| Formula | Space group | Case | Functional | Result |
|---|---|---|---|---|
| GaInScN$_{3}$ | Imm2 | (001) plane strained biaxially by +2.4% | PBEsol | a-axis lattice constant 3.458 Å; b 3.470 Å; c 13.82 Å; crystal density 5.438 g/cm³; nearest-neighbor distance averaged over all atoms 2.055 Å; shortest Ga nearest-neighbour distance 2.002 Å |
| Ta2Nb3VN6 | P3m1 | +2% uniaxial strain along [1-100] | PBEsol | a-axis lattice constant 2.943 Å; c 16.89 Å; crystal density 10.29 g/cm³; nearest-neighbor distance averaged over all atoms 2.183 Å; shortest N nearest-neighbour distance 2.115 Å; distance from N to its farthest first-shell neighbor 2.232 Å |